First-principles data

Q: What does PBEsol on HSE06 geometries give for an O vacancy (charge 0; 0.4 Å into the amorphous Al2O3 from the interface; nearest its centre are Zn at 1.7 Å, Al at 1.8 Å and Zn at 1.8 Å) in a stack of a-Al$_{2}$O$_{3}$-coated a-In$_{3}$GaZn$_{2}$O$_{8}$ (remark: atoms' shifts narrowly missed their lab check; one small model of the interface)?
A: The initial-state Zn 2p XPS shift produced by the defect at a single atomic site 1.7 Å from its center is 0.85 eV, the initial-state Al 2p XPS shift produced by the defect at a single atomic site 1.8 Å from its center is 0.55 eV, the initial-state Zn 2p XPS shift produced by the defect at a single atomic site 1.8 Å from its center is 0.68 eV, the initial-state Al 2p XPS shift produced by the defect at a single atomic site 2.3 Å from its center is 0.14 eV, the initial-state O 1s XPS shift produced by the defect at a single atomic site 2.4 Å from its center is 0.02 eV and the initial-state O 1s XPS shift produced by the defect at a single atomic site 2.7 Å from its center is 0.31 eV.